DFT results

Q: What does r2SCAN meta-GGA give for a Ga atom (bonded to 4 O; 3.41 Å from the defect) at an O vacancy with one H 2.4 Å away (charge -1; as H on metal; the missing O was bonded to 3 In and 1 Ga; the metals nearest to the vacant site are Ga at 1.4 Å, In at 1.9 Å, In at 2.1 Å, In at 2.5 Å and Ga at 3.4 Å) in am-InGaZnO4 (remark: such values missed their lab check; a learned potential made the glass; it may ionize in a larger cell; metals trap two of the electrons, and in HSE06 such forms are almost never as stable as charge +1)?
A: The C_Q (e²qQ/h) of ⁷¹Ga is 15.5 MHz and the EFG tensor asymmetry is 0.59.

Q: What does HSE06 on r²SCAN geometries give for a Ga atom (bonded to 5 O at 1.86 to 2.16 Å) in amorphous In-Ga-O with In:Ga = 1:2 (quenched, defect-free, sample ID 3) (remark: such values missed their lab check; a learned potential made the glass)?
A: The C_Q (e²qQ/h) of ⁷¹Ga is 13.2 MHz.

Task: estimate the r2SCAN meta-GGA result for a Ga atom (bonded to 5 O; 2.30 Å from the defect) at an O vacancy holding two H (charge +2; as one H on metal and a hydroxyl; the missing O was bonded to 2 Ga and 1 Zn; nearest metals Ga at 1.8 Å, Ga at 1.9 Å, Zn at 2.6 Å, Ga at 2.9 Å and Ga at 3.7 Å) in amorphous In-Ga-Zn-O (In:Ga:Zn = 1:4:1) (remark: such values missed their lab check; a learned potential made the glass).
Answer: C_Q (e²qQ/h) of ⁷¹Ga 10.3 MHz and EFG tensor asymmetry 0.70

Task: estimate the r2SCAN meta-GGA result for a Ga atom (bonded to 4 O; 2.84 Å from the defect) at interstitial H (charge +1; as a hydroxyl; nearest metals Ga at 2.3 Å, In at 2.5 Å, Ga at 2.8 Å, In at 2.9 Å and Zn at 3.0 Å) in amorphous In-Ga-Zn oxide (In:Ga:Zn = 5:1:3) (remark: such values missed their lab check; a learned potential made the glass; includes a lasting rearrangement of the glass).
Answer: C_Q (e²qQ/h) of ⁷¹Ga 17.1 MHz and EFG tensor asymmetry 0.81

Q: What does HSE06 on r²SCAN geometries give for a Ga atom (bonded to 4 O; to 5 O without the defect; 2.09 Å from the defect) at an O vacancy (charge 0; the missing O was bonded to 3 Ga; nearest metals Ga at 1.4 Å, Ga at 1.7 Å, Ga at 2.1 Å, Ga at 3.1 Å and Ga at 3.6 Å) in amorphous In-Ga-O with In:Ga = 1:5 (remark: such values missed their lab check; a learned potential made the glass)?
A: The C_Q (e²qQ/h) of ⁷¹Ga is 41.1 MHz.

Q: What does r2SCAN meta-GGA give for a Ga atom (bonded to 4 O; 3.24 Å from the defect) at an O vacancy with one H 2.1 Å away (charge -1; as H on metal; the missing O was bonded to 1 In, 1 Ga and 1 Zn; the metals nearest to the vacant site are Zn at 1.5 Å, Ga at 1.6 Å, In at 2.4 Å, Ga at 3.1 Å and Zn at 3.3 Å) in amorphous In-Ga-Zn-O (In:Ga:Zn = 1:3:2) (remark: such values missed their lab check; a learned potential made the glass; the structure isn't a minimum in HSE06; metals trap two of the electrons, and in HSE06 such forms are almost never as stable as charge +1)?
A: The C_Q (e²qQ/h) of ⁷¹Ga is -19.8 MHz and the EFG tensor asymmetry is 0.71.

Task: estimate the r2SCAN meta-GGA result for a Ga atom (bonded to 4 O at 1.79 to 1.90 Å) in amorphous In-Ga-Zn-O (In:Ga:Zn = 2:3:1) (quenched, defect-free, sample ID 8) (remark: such values missed their lab check; a learned potential made the glass).
Answer: C_Q (e²qQ/h) of ⁷¹Ga -19.6 MHz and EFG tensor asymmetry 0.71

Task: estimate the HSE06 on r²SCAN geometries result for a Ga atom (bonded to 4 O at 1.83 to 1.86 Å) in amorphous In-Ga-Zn oxide (In:Ga:Zn = 1:2:1) (defect-free, quenched sample 8) (remark: such values missed their lab check; a learned potential made the glass).
Answer: C_Q (e²qQ/h) of ⁷¹Ga 10.0 MHz